Simulation summary

[HSE06-D3(BJ)//r²SCAN+rVV10] ScF3(100) surface at a six-coordinate site, reaction ScCl2* + F* → Sc vacancy + ScFCl2(g) at a top Sc atom (originally bonded to 6 F), simulation cell with a 1.62 nm² cross-section parallel to the surface (remark: not checked against measurements; includes a rearrangement of the surface; the vacancy's form may be peculiar to r2SCAN+rVV10): desorption energy of the etch product = 5.09 eV
[HSE06-D3(BJ)//r²SCAN+rVV10 with a ωB97M-V cluster correction] H-terminated Si0.5Ge0.5(100)-(2×1) with one H per dimer atom, etch step (*GeH)(*Si)2SiH + HCl(g) → (*GeH)(*Si)SiHCl + *SiH (HCl breaking the Si-Si back bond), silicon atom with starting bonds of 1.49 Å to hydrogen, 2.35 and 2.36 Å to silicon and 2.46 Å to germanium, losing the 2.36 Å bond, 1.22 nm² simulation cell (remark: r2SCAN+rVV10 missed its lab check on barriers; a lower path may exist; one random arrangement of the alloy): activation barrier (from the adsorbed state) = 1.52 eV, transition-state energy (relative to the separated reactants) = 1.33 eV, reverse barrier = 1.73 eV, overall barrier (largest rise from any state to a later one) = 1.52 eV
[scalar-relativistic r²SCAN] free pair of neutral chlorine and iodine atoms, putative electronic ground state: highest occupied orbital energy (0.25 Å apart) = -1.48 eV, highest occupied orbital energy (0.3 Å apart) = -3.49 eV, highest occupied orbital energy (0.35 Å apart) = -2.76 eV, highest occupied orbital energy (0.4 Å apart) = -3.00 eV, highest occupied orbital energy (0.45 Å apart) = -3.09 eV, highest occupied orbital energy (0.5 Å apart) = -3.11 eV
[a collision-limit estimate on ωB97M(2)//PBE0-D3(BJ)] gas-phase reaction Ga(iPr)3 → Ga(iPr)2 + iPr (remark: not checked against measurements): log10 of an upper bound on the high-pressure rate constant in s⁻¹ (200 °C) = -10.0, log10 of an upper bound on the high-pressure rate constant in s⁻¹ (300 °C) = -4.7, log10 of an upper bound on the high-pressure rate constant in s⁻¹ (400 °C) = -0.9
[r2SCAN] amorphous In-Ga-Zn oxide (In:Ga:Zn = 2:1:1), In atom (neighbours O at 2.04, 2.14, 2.23 and 2.31 Å; H at 1.86 Å; nearest metal In at 3.13 Å; 1.86 Å from the defect) at an O vacancy holding two H (charge 0; as two H on metals; the missing O was bonded to 3 In and 1 Zn; nearest metals In at 2.0 Å, In at 2.2 Å, In at 2.3 Å, Zn at 3.1 Å and Ga at 3.6 Å) (remark: not checked against measurements; a learned potential made the glass; with the core hole its sign may differ): initial-state In 1s binding-energy shift (relative to its element's mean in the defect-free film) = 0.55 eV, initial-state In 1s binding-energy shift (relative to the same atom without the defect) = -0.02 eV
[B2GP-PLYP-D3(BJ)//ωB97X-D3(BJ)] unimolecular decomposition of RhF2(g) to RhF(g) and F(g) (remark: not checked against measurements): bond dissociation energy at 0 K = 4.36 eV
[PBEsol ΔSCF on HSE06 geometries] Al2O3 on cation-terminated In0.5Ga0.5As(001), O atom (bonded to 1 Al at 1.77 Å and 1 Ga at 1.80 Å with an angle of 116°; 1.8 Å from the defect's centre; 0.1 Å into the amorphous Al2O3 from the interface) at a Ga dangling bond (backed by two As and one O) (charge +1; 0.9 Å into the In0.5Ga0.5As from the interface) in a stack (remark: atoms' shifts narrowly missed their lab check; one small model of the interface; the alloy is an ordered stand-in): core-level O 1s binding-energy shift (relative to the same atom without the defect) = 0.66 eV, initial-state part of the O 1s shift (relative to the same atom without the defect) = 0.78 eV, final-state (screening) part of the O 1s shift (relative to the same atom without the defect) = -0.12 eV
[RPBE on rescaled rev-vdW-DF2 geometries] substitutional W at a site 0.7 Å below the Ru(10-10) surface (remark: the same calculation in rev-vdW-DF2 missed its lab check on pure metals): substitution energy (W taken from solid W, Ru returned to solid Ru) = -0.41 eV, segregation energy (from the like site 4.6 Å deep, negative if this site is favored) = -0.17 eV
[ωB97M-V//ωB97X-D3(BJ)] gaseous CoOBr2, name: dibromooxocobalt (remark: the doublet is spin-contaminated, so the true gap may differ much): electronic energy of the doublet relative to the quartet = 0.42 eV
[r²SCAN with semicore states] amorphous InGaZnO4 (a-InGaZnO4), In atom (bonded to 6 O at 2.10 to 2.61 Å), defect-free, melt-quenched sample 7 (remark: such values missed their lab check, which had only other elements; a learned potential made the glass): quadrupole coupling C_Q of ¹¹⁵In = -251 MHz
[ωB97X-D3(BJ)] gaseous RhClBr2⁺, quartet, cation of: dibromochlororhodium (remark: a ground state's spin is unsure; the ion may have a lower form): harmonic wavenumber (mode 1 of 6 in ascending order) = 76 cm-1, harmonic wavenumber (mode 2 of 6 in ascending order) = 82 cm-1, harmonic wavenumber (mode 3 of 6 in ascending order) = 98 cm-1, harmonic wavenumber (mode 4 of 6 in ascending order) = 311 cm-1, harmonic wavenumber (mode 5 of 6 in ascending order) = 345 cm-1, harmonic wavenumber (mode 6 of 6 in ascending order) = 471 cm-1
[CCSD(T)//ωB97X-D3(BJ)] gas-phase dissociative electron attachment e⁻ + ZnMe(NEtMe) → ZnMe + NEtMe⁻ (remark: not checked against measurements): thermochemical threshold energy at 0 K = 2.63 eV
[r2SCAN] baddeleyite-type hafnium(IV) oxide, Si atom occupying a Hf lattice site, total magnetic moment 1 μB for q = -1 and 0 μB for q = -2 (remark: the host also self-traps holes; such energies were too low in their lab check): vertical emission energy if radiative (hole capture at charge -2) = 3.21 eV
[rev-vdW-DF2//r²SCAN+rVV10] W (110), bare, reaction WCl5 → WCl4* + Cl* at a full inhibitor layer of acetylacetone (enol) (bound by Hacac → C5H7O2* + ½ H2; 2.7 per nm²), less one molecule per cell,, cell footprint 1.48 nm² (remark: not checked against measurements): transition-state energy (relative to the separated reactants) = -5.37 eV, activation barrier (from the adsorbed state) = 0.25 eV, reaction energy (from the separated reactants to the adsorbed products) = -5.38 eV
[harmonic transition-state theory on rev-vdW-DF2] elementary step Ti(NH)Br2* + H* → Ti(NH)Br* + HBr* on N/Ti-terminated TiN(100) (remark: this method missed its lab check on barriers; freeing the products takes more than this barrier; only an estimate, as no saddle converged; a reactant or product has no intact minimum): log10 of the forward rate constant in s⁻¹ (200 °C, per site at unit coverages) = -11.2, log10 of the forward rate constant in s⁻¹ (300 °C, per site at unit coverages) = -7.0, log10 of the forward rate constant in s⁻¹ (400 °C, per site at unit coverages) = -3.9
[r²SCAN molecular dynamics] silicon(IV) oxide (SiO2), recoiling Si atom, α-quartz type, PKA coordinated by 4 O, 180-atom supercell, 0 K, recoil direction [-0.76 1 -0.24 0.7], 9° from the direction to a bonded neighbor, impact parameter 0.2 Å with the O atom 1.6 Å ahead, PKA energy 29.7 eV, single trajectory: number of vacant O sites left = 1, number of vacant Si sites left = 0.00, number of atoms left out of place (interstitial, shifted or on another element's site) = 4, number of atoms that took a like atom's site = 0.00, final distance of the struck atom from its site = 0.6 Å